ωB97M-V//ωB97X-D3(BJ) gives gaseous ZrS (name: zirconium monosulfide) (remark: a ground state's spin is unsure; spin-contaminated) an E(anion//anion) − E(anion//neutral) of -0.08 eV.
r2SCAN+rVV10 with PBEsol's Born charges and ε∞ predicts that perovskite-phase SrSnO3 ((001) film at -2% biaxial strain, space group P21/m, pseudocubic axes a ≤ b, single domain at 0 K and fixed strain) (remark: not checked against measurements) has an isotropic average of the static dielectric tensor of 15.7, a static dielectric constant εs normal to the film plane of 17.6, a total (electronic + ionic) dielectric constant along a of 14.6, a b-axis static k value of 14.8 and a c-axis static dielectric constant of 17.6.
r2SCAN + Boltzmann transport with a constant mean free path gives PtSrSi (P213) (r2SCAN structure) (remark: not checked against measurements) a transverse orbital magnetoresistance Δρ/ρ at Bλ = 100 T nm (averaged over three axes) of 1.0 %, a transverse orbital magnetoresistance Δρ/ρ at Bλ = 1000 T nm (averaged over three axes) of 44 %, an orbital Δρ∥/ρ0 averaged over three axes at Bℓ = 100 T·nm of 0.51 % and an orbital Δρ∥/ρ0 averaged over three axes at Bℓ = 1000 T·nm of 11 %.
transition-state theory on r2SCAN+rVV10 gives the reaction O-H* + Hf(NMe2)4 → O-Hf(NMe2)3* + HNMe2 (Hf(NMe2)4 = tetrakis(dimethylamido)hafnium) at a full inhibitor layer of aniline (bound by aniline + OH* → C6H6N* + H2O; 2.3 per nm²) on hydroxylated monoclinic ZrO2(-111), with 4.5 bridging OH per nm² (1.33 nm² cell, gas at 10 Pa) (remark: not checked against measurements; from a constrained structure, not a true saddle; the top may be a constrained point on the way into the layer; with estimated vibrations) an Arrhenius activation energy of the reaction from the adsorbed state at 250 °C of 0.41 eV, a log10 of the frequency factor for reaction of the adsorbed molecule in s⁻¹ at 250 °C of 12.1, a log10 of the rate constant from the adsorbed state in s⁻¹ at 250 °C of 8.2, a log10(k_−1/s⁻¹) for the reverse step at 250 °C of 9.0 and a log10 of the reaction probability at 250 °C of -2.5.
LC-ωPBE-D3(BJ)/SMD//B3LYP-D4 predicts that the H3PO4 + In(OH)2(NH2)(H2O) reaction leading to NH3 + P(O)(OH)2(OIn(OH)2(H2O)) in an aqueous medium (undissociated molecules at 1 mol/L in pure water, no explicit solvent) (remark: checked against only a few measurements) has a Gibbs free energy change for the reaction at 25 °C of -6.4 kJ/mol.
rev-vdW-DF2 predicts that CH3C(CH2)CH2_ads on molybdenum (111) has a q_ads (Bader) of -0.71 e, an adsorption-induced work function change at a coverage of one adsorbate per 1.2 nm² of -0.38 eV and a maximum harmonic vibrational wavenumber of the adsorbate of 3060 1/cm.
LDA predicts that Zr-doped BaTiO3 perovskite (1 Zr replacing Ti per 8 f.u.) (stress-free, space group R3m, pseudocubic axes a ≤ b ≤ c, single domain at 0 K and fixed strain) (remark: the same calculation in r2SCAN+rVV10 missed its lab check; the cell is polar, so this may be a frozen ferroelectric's response) has an isotropic average of the static dielectric tensor of 55.8, a total (electronic + ionic) dielectric constant along a of 55.8, a b-axis static k value of 55.8 and a c-axis static dielectric constant of 55.8.
PBE0-D3(BJ) gives the gas-phase reaction Y(vinyl)3 → YH(vinyl)2 + C2H2 a transition-state imaginary wavenumber (magnitude) of 398 1/cm, a C···H separation in the TS structure for the bond undergoing scission of 2.123 angstrom, an Y···C separation in the TS structure for the bond undergoing scission of 2.593 angstrom and a RTS(Y-H) for bond formation of 2.011 angstrom.